Calculated properties

Within RPBE + transition-state theory with r²SCAN vibrations, LuSi in Cmcm (0.2 at.% excess Lu) (remark: the same calculation in r2SCAN missed its lab check on diffusion in compounds; a lower path may exist) is found to have an activation energy for net-transport (not tracer) diffusion of Si along the b axis at 300 °C of 3.64 eV, a log10 D_Si (cm²/s) at 100 °C, ∥ b, net transport, not tracer of -51.2, a log10 D_Si (cm²/s) at 300 °C, ∥ b, net transport, not tracer of -34.0 and a log10 D_Si (cm²/s) at 400 °C, ∥ b, net transport, not tracer of -29.3.

HfSi in Pnma (Si-rich by 0.2 at.%) was studied in PBEsol + transition-state theory with r²SCAN vibrations (remark: the same calculation in r2SCAN missed its lab check on diffusion in compounds; a lower path may exist), where its Ea(Si, ∥ c, 300 °C) for net transport, non-tracer equals 3.86 eV, its log₁₀(Dc / cm² s⁻¹) for net Si transport at 100 °C (non-tracer) equals -57.8, its log₁₀(Dc / cm² s⁻¹) for net Si transport at 300 °C (non-tracer) equals -39.6 and its log₁₀(Dc / cm² s⁻¹) for net Si transport at 400 °C (non-tracer) equals -34.5.

Ni₃Si in Pm3̄m (Ni-rich by 0.2 at.%) was studied in r²SCAN + transition-state theory with r²SCAN vibrations (remark: this method missed its lab check on diffusion in compounds; uses lower magnetic states in which it wasn't relaxed), where its -d ln D/d(1/kBT) at 300 °C, D being the net-transport (not tracer) diffusivity of Si equals 3.27 eV, its base-10 logarithm of the net-transport diffusion coefficient of silicon, as distinct from its tracer value, in cm²/s at 100 °C equals -46.6, its base-10 logarithm of the net-transport diffusion coefficient of silicon, as distinct from its tracer value, in cm²/s at 300 °C equals -31.2, its base-10 logarithm of the net-transport diffusion coefficient of silicon, as distinct from its tracer value, in cm²/s at 400 °C equals -26.9, its Arrhenius prefactor of the net-transport (non-tracer) diffusivity of Si equals 0.003 cm²/s and its Va of D_Si (net-transport diffusivity, not tracer) equals 0.90 atomic volumes.

Mo5Si3 in I4/mcm (0.2 at.% excess Si) was studied in PBEsol + transition-state theory with r²SCAN vibrations (remark: the same calculation in r2SCAN missed its lab check on diffusion in compounds; a lower path may exist), where its Ea(Si, ∥ c, 300 °C) for net transport, non-tracer equals 3.46 eV, its log₁₀(Dc / cm² s⁻¹) for net Si transport at 100 °C (non-tracer) equals -45.7, its log₁₀(Dc / cm² s⁻¹) for net Si transport at 300 °C (non-tracer) equals -29.4 and its log₁₀(Dc / cm² s⁻¹) for net Si transport at 400 °C (non-tracer) equals -24.9.

Within r²SCAN + transition-state theory with r²SCAN vibrations, IrSi in Pnma (Ir-rich by 0.2 at.%) (remark: this method missed its lab check on diffusion in compounds; the perfect crystal would probably distort at 0 K; a lower path may exist; the crystal distorts easily, so it may depend on the cell; may not be converged with the cell's size) is found to have an Ea(Si, ∥ c, 300 °C) for net transport, non-tracer of 2.08 eV, a log₁₀(Dc / cm² s⁻¹) for net Si transport at 100 °C (non-tracer) of -33.3, a log₁₀(Dc / cm² s⁻¹) for net Si transport at 300 °C (non-tracer) of -23.5, a log₁₀(Dc / cm² s⁻¹) for net Si transport at 400 °C (non-tracer) of -20.8, a c-axis diffusion prefactor D0 for net mass transport of Si (non-tracer) of 6e-06 cm²/s and a ΔV* for Si diffusion ∥ c (net transport, not tracer) of 0.75 atomic volumes.

Within PBEsol + transition-state theory with r²SCAN vibrations, RuSi in Pm3̄m (Ru-rich by 0.2 at.%) (remark: the same calculation in r2SCAN missed its lab check on diffusion in compounds; a lower path may exist) is found to have a -d ln D/d(1/kBT) at 300 °C, D being the net-transport (not tracer) diffusivity of Si of 1.99 eV, a base-10 logarithm of the net-transport diffusion coefficient of silicon, as distinct from its tracer value, in cm²/s at 100 °C of -30.4, a base-10 logarithm of the net-transport diffusion coefficient of silicon, as distinct from its tracer value, in cm²/s at 300 °C of -21.0 and a base-10 logarithm of the net-transport diffusion coefficient of silicon, as distinct from its tracer value, in cm²/s at 400 °C of -18.4.

ZrSi in Cmcm (at stoichiometry) was studied in r²SCAN + transition-state theory with r²SCAN vibrations (remark: this method missed its lab check on diffusion in compounds; a lower path may exist), where its Ea(Si, ∥ c, 300 °C) for net transport, non-tracer equals 3.07 eV, its log₁₀(Dc / cm² s⁻¹) for net Si transport at 100 °C (non-tracer) equals -43.4, its log₁₀(Dc / cm² s⁻¹) for net Si transport at 300 °C (non-tracer) equals -28.9, its log₁₀(Dc / cm² s⁻¹) for net Si transport at 400 °C (non-tracer) equals -24.9, its c-axis diffusion prefactor D0 for net mass transport of Si (non-tracer) equals 0.01 cm²/s and its ΔV* for Si diffusion ∥ c (net transport, not tracer) equals 0.87 atomic volumes.

LaSi₂ in I4₁/amd (at stoichiometry) was studied in r²SCAN + transition-state theory with r²SCAN vibrations (remark: this method missed its lab check on diffusion in compounds; leaves out a mechanism that could be faster; a lower path may exist), where its Ea(Si, ∥ c, 300 °C) for net transport, non-tracer equals 1.40 eV, its log₁₀(Dc / cm² s⁻¹) for net Si transport at 100 °C (non-tracer) equals -20.8, its log₁₀(Dc / cm² s⁻¹) for net Si transport at 300 °C (non-tracer) equals -14.1, its log₁₀(Dc / cm² s⁻¹) for net Si transport at 400 °C (non-tracer) equals -12.3, its c-axis diffusion prefactor D0 for net mass transport of Si (non-tracer) equals 0.02 cm²/s and its ΔV* for Si diffusion ∥ c (net transport, not tracer) equals 0.57 atomic volumes.

TaSi₂ in P6₂22 (Ta-rich by 0.2 at.%) was studied in PBEsol + transition-state theory with r²SCAN vibrations (remark: the same calculation in r2SCAN missed its lab check on diffusion in compounds; a lower path may exist), where its Ea(Si, ∥ c, 300 °C) for net transport, non-tracer equals 1.66 eV, its log₁₀(Dc / cm² s⁻¹) for net Si transport at 100 °C (non-tracer) equals -26.7, its log₁₀(Dc / cm² s⁻¹) for net Si transport at 300 °C (non-tracer) equals -18.9 and its log₁₀(Dc / cm² s⁻¹) for net Si transport at 400 °C (non-tracer) equals -16.7.

Hf₂Si in I4/mcm (at stoichiometry) was studied in r²SCAN + transition-state theory with r²SCAN vibrations (remark: this method missed its lab check on diffusion in compounds; a lower path may exist), where its Ea(Si, ∥ c, 300 °C) for net transport, non-tracer equals 4.38 eV, its log₁₀(Dc / cm² s⁻¹) for net Si transport at 100 °C (non-tracer) equals -59.2, its log₁₀(Dc / cm² s⁻¹) for net Si transport at 300 °C (non-tracer) equals -38.6, its log₁₀(Dc / cm² s⁻¹) for net Si transport at 400 °C (non-tracer) equals -32.8, its c-axis diffusion prefactor D0 for net mass transport of Si (non-tracer) equals 0.9 cm²/s and its ΔV* for Si diffusion ∥ c (net transport, not tracer) equals 0.55 atomic volumes.

Within PBEsol + transition-state theory with r²SCAN vibrations, RhSi in Pnma (at stoichiometry) (remark: the same calculation in r2SCAN missed its lab check on diffusion in compounds; a lower path may exist) is found to have an activation energy for net-transport (not tracer) diffusion of Si along the b axis at 300 °C of 3.14 eV, a log10 D_Si (cm²/s) at 100 °C, ∥ b, net transport, not tracer of -43.8, a log10 D_Si (cm²/s) at 300 °C, ∥ b, net transport, not tracer of -29.0 and a log10 D_Si (cm²/s) at 400 °C, ∥ b, net transport, not tracer of -24.9.

Within PBEsol + transition-state theory with r²SCAN vibrations, TiSi₂ in Cmcm (Si-rich by 0.2 at.%) (remark: the same calculation in r2SCAN missed its lab check on diffusion in compounds; leaves out a mechanism that could be faster; a lower path may exist) is found to have an activation energy for net-transport (not tracer) diffusion of Si along the b axis at 300 °C of 3.28 eV, a log10 D_Si (cm²/s) at 100 °C, ∥ b, net transport, not tracer of -43.5, a log10 D_Si (cm²/s) at 300 °C, ∥ b, net transport, not tracer of -28.1 and a log10 D_Si (cm²/s) at 400 °C, ∥ b, net transport, not tracer of -23.8.

Ru₂Si in Pnma (Ru-rich by 0.2 at.%) was studied in PBEsol + transition-state theory with r²SCAN vibrations (remark: the same calculation in r2SCAN missed its lab check on diffusion in compounds; a lower path may exist), where its Arrhenius activation energy of the a-axis net-transport diffusion coefficient (not the tracer one) of Si at 300 °C equals 4.77 eV, its log10 D_Si (cm²/s) at 100 °C, ∥ a, net transport, not tracer equals -61.6, its log10 D_Si (cm²/s) at 300 °C, ∥ a, net transport, not tracer equals -39.5 and its log10 D_Si (cm²/s) at 400 °C, ∥ a, net transport, not tracer equals -33.3.

W₅Si₃ in I4/mcm (Si-rich by 0.2 at.%) was studied in RPBE + transition-state theory with r²SCAN vibrations (remark: the same calculation in r2SCAN missed its lab check on diffusion in compounds; leaves out a mechanism that could be faster; a lower path may exist), where its local Arrhenius slope −kB ∂ln D/∂(1/T) at 300 °C for net-transport, non-tracer D of Si within the basal plane equals 4.73 eV, its log10 of the mass-transport (not tracer) diffusion coefficient of Si in cm²/s at 100 °C in the basal plane equals -66.2, its log10 of the mass-transport (not tracer) diffusion coefficient of Si in cm²/s at 300 °C in the basal plane equals -43.9 and its log10 of the mass-transport (not tracer) diffusion coefficient of Si in cm²/s at 400 °C in the basal plane equals -37.8.

Within RPBE + transition-state theory with r²SCAN vibrations, ScSi in Cmcm (Sc-rich by 0.2 at.%) (remark: the same calculation in r2SCAN missed its lab check on diffusion in compounds; a lower path may exist) is found to have an Arrhenius activation energy of the a-axis net-transport diffusion coefficient (not the tracer one) of Si at 300 °C of 3.02 eV, a log10 D_Si (cm²/s) at 100 °C, ∥ a, net transport, not tracer of -43.0, a log10 D_Si (cm²/s) at 300 °C, ∥ a, net transport, not tracer of -28.7 and a log10 D_Si (cm²/s) at 400 °C, ∥ a, net transport, not tracer of -24.8.

HfSi₂ in Cmcm (at stoichiometry) was studied in PBEsol + transition-state theory with r²SCAN vibrations (remark: the same calculation in r2SCAN missed its lab check on diffusion in compounds; a lower path may exist), where its Ea(Si, ∥ c, 300 °C) for net transport, non-tracer equals 1.17 eV, its log₁₀(Dc / cm² s⁻¹) for net Si transport at 100 °C (non-tracer) equals -19.0, its log₁₀(Dc / cm² s⁻¹) for net Si transport at 300 °C (non-tracer) equals -13.4 and its log₁₀(Dc / cm² s⁻¹) for net Si transport at 400 °C (non-tracer) equals -11.9.

Within r²SCAN + transition-state theory with r²SCAN vibrations, TiSi in Pnma (Ti-rich by 0.2 at.%) (remark: this method missed its lab check on diffusion in compounds; leaves out a mechanism that could be faster; a lower path may exist; uses lower magnetic states in which it wasn't relaxed) is found to have an Ea(Si, ∥ c, 300 °C) for net transport, non-tracer of 3.09 eV, a log₁₀(Dc / cm² s⁻¹) for net Si transport at 100 °C (non-tracer) of -45.2, a log₁₀(Dc / cm² s⁻¹) for net Si transport at 300 °C (non-tracer) of -30.5, a log₁₀(Dc / cm² s⁻¹) for net Si transport at 400 °C (non-tracer) of -26.5, a c-axis diffusion prefactor D0 for net mass transport of Si (non-tracer) of 0.0005 cm²/s and a ΔV* for Si diffusion ∥ c (net transport, not tracer) of 0.70 atomic volumes.

Within RPBE + transition-state theory with r²SCAN vibrations, PdSi in Pnma (0.2 at.% excess Si) (remark: the same calculation in r2SCAN missed its lab check on diffusion in compounds; a lower path may exist) is found to have an Ea(Si, ∥ c, 300 °C) for net transport, non-tracer of 2.33 eV, a log₁₀(Dc / cm² s⁻¹) for net Si transport at 100 °C (non-tracer) of -30.3, a log₁₀(Dc / cm² s⁻¹) for net Si transport at 300 °C (non-tracer) of -19.9 and a log₁₀(Dc / cm² s⁻¹) for net Si transport at 400 °C (non-tracer) of -16.9.

Within PBEsol + transition-state theory with r²SCAN vibrations, Pt₂Si in I4/mmm (Si-rich by 0.2 at.%) (remark: the same calculation in r2SCAN missed its lab check on diffusion in compounds; a lower path may exist) is found to have a local Arrhenius slope −kB ∂ln D/∂(1/T) at 300 °C for net-transport, non-tracer D of Si within the basal plane of 0.87 eV, a log10 of the mass-transport (not tracer) diffusion coefficient of Si in cm²/s at 100 °C in the basal plane of -18.4, a log10 of the mass-transport (not tracer) diffusion coefficient of Si in cm²/s at 300 °C in the basal plane of -14.3 and a log10 of the mass-transport (not tracer) diffusion coefficient of Si in cm²/s at 400 °C in the basal plane of -13.2.

CoSi₂ in Fm3̄m (at stoichiometry) was studied in PBEsol + transition-state theory with r²SCAN vibrations (remark: the same calculation in r2SCAN missed its lab check on diffusion in compounds; a lower path may exist), where its -d ln D/d(1/kBT) at 300 °C, D being the net-transport (not tracer) diffusivity of Si equals 3.42 eV.

Within r²SCAN + transition-state theory with r²SCAN vibrations, CaSi₂ in R3̄m (at stoichiometry) (remark: this method missed its lab check on diffusion in compounds; a lower path may exist) is found to have a local Arrhenius slope −kB ∂ln D/∂(1/T) at 300 °C for net-transport, non-tracer D of Si within the basal plane of 1.35 eV, a log10 of the mass-transport (not tracer) diffusion coefficient of Si in cm²/s at 100 °C in the basal plane of -19.8, a log10 of the mass-transport (not tracer) diffusion coefficient of Si in cm²/s at 300 °C in the basal plane of -13.4, a log10 of the mass-transport (not tracer) diffusion coefficient of Si in cm²/s at 400 °C in the basal plane of -11.7, a D0,⟂c(Si), net-transport diffusion coefficient, not tracer of 0.03 cm²/s and an activation volume for net-transport (non-tracer) diffusion of Si in the basal plane of 0.34 atomic volumes.